{"formula": "Ti2AlN MAX phase(10-10) slab", "xc": "r²SCAN", "adsorption energy of F by r2SCAN [eV]": -2.254}
{"formula": "HfZr3O", "sg": "R-3", "case": "slab: large", "xc": "r²SCAN", "adsorption energy of F by r2SCAN [eV]": -3.367}
{"formula": "Zr9W4B(10-10) slab", "sg": "P6_3/mmc", "xc": "r²SCAN", "adsorption energy of F by r2SCAN [eV]": -3.143}
{"formula": "LuRu(1 1 0) slab", "sg": "Pm-3m", "xc": "r²SCAN", "adsorption energy of F by r2SCAN [eV]": -2.428}